crystal & case & method & remark & log10 k$_b$ (s⁻¹ per site, unit coverages) at 300 °C \\
\hline
step CH$_3$OH* + Cl* → CH$_3$O* + HCl* on Mo(110) with a preadsorbed Cl coverage of 5.3 nm⁻² & 1.12 nm² cell & harmonic transition-state theory on rev-vdW-DF2 & this method missed its lab check on clean surfaces' barriers; an adsorbed state may be short-lived; the layer rearranges into a higher form than its reference, and a lower one may exist & 11.9 \\